Crystal, Space group, Method, Volume [Å³ per atom]
Pd₅Pb₂, "P4/mmm, #123", r2SCAN, 18.3
CaZn₃Ga, "I4mm, #107", r2SCAN, 18.6